First-principles data

Crystal  Space group  Theory  Result
AlMg<sub>2</sub>Mn<sub>3</sub>S<sub>8</sub>  No. 12  r2SCAN  formation enthalpy -1.15 eV atom⁻¹
Mg<sub>9</sub>YZn<sub>2</sub>  No. 141  r2SCAN  energy width ΔE of the hyperbolic window 0.00 eV; average interband ε₂ between 800 and 2500 nm 72